* ordered KTlSe0.5S1.5 in #42: r²SCAN mean interatomic distance between sulfur and its 2 nearest neighbouring atoms 2.579 Å
* Sr2ZnSeO6 in Fm-3m: PBEsol+D3(BJ) volume 11.3 Å³ per atom
* VGa in Cmcm: PBEsol+DMFT maximum long-time d-shell magnetic moment in the paramagnetic phase 0.286 μ_B, largest instantaneous d-shell magnetic moment 1.950 μ_B, QP mass enhancement 1.372
* Mn3FeNi2 in P4/mmm, -3% biaxial strain in the (110) plane: PBEsol volume 11.0 Å³ per atom
* ordered In0.5Ga0.25Al0.25P in #6: GW (G0W0 from HSE06) theoretical band gap 2.09 eV [experiment: In0.5Ga0.25Al0.25P (alloy, F-43m): band gap = 2.25 eV (disordered alloy, at direct-indirect crossover composition)]
* ordered Mg0.25Hg0.75S0.25Se0.5Te0.25 in #8, ε_biax = -1.2% in the (100) plane: PBEsol0 theoretical smallest valence-to-conduction band gap at the same k-point 1.346 eV
* KTlGeCl6 in F-43m, on the lattice of CsKGeCl6: vdW-DF minimum optical phonon frequency ω_min at the Γ point (imaginary modes negative) 16.46 cm^-1
* beryllium telluride in #136, at 2 GPa: GFN1-xTB (tight binding) volume 22.1 Å³ per atom
* ordered In0.6Ga0.4P0.8Sb0.2 in #160: SCAN+rVV10 (remark: doubtful: it includes the strain energy of another functional's geometry) E_f -0.23 eV/atom
* NbLaCa2O6 in #148: WC hole effective mass (harmonic mean over directions) 2.761 m_e
* Au5Ti in #189: HSE06 theoretical band gap 0.00 eV
* A15 PtTi3, ε_biax = +2% in the (111) plane: MEAM (force field) (remark: without LO-TO splitting) maximum zone-center phonon frequency (no LO-TO splitting) 364 cm^-1